First-principles data

## rutile SnO2 (P42/mnm), In on Sn's site next to In on Sn's site, charge 0, spin 1, about Cs symmetry, nucleus: Sn with 6 O at 2.05 to 2.08 Å, 7.4 Å from the atom with the most spin, mean of 2 alike
PBEsol on HSE06 geometries results
remark: not a gapped ground state in this method; the isotropic part lacks core polarization
isotropic ¹¹⁹Sn hyperfine coupling a: 16.0 MHz
axial ¹¹⁹Sn hyperfine coupling b (A∥ = a + 2b): -0.17 MHz